Calculated properties

Si(110), with one H on each top Si atom, after replacing 9.6 H per nm² by I, 1.25 nm² cell / r²SCAN+rVV10 (remark: a rebuilt layer, which a real surface needn't reach; from a provisional projection) / I-Si ICOHP (avg.), added I attached to 1 Si -5.35 eV / mean ICOBI per I–Si bond, added I with 1 Si neighbours 0.93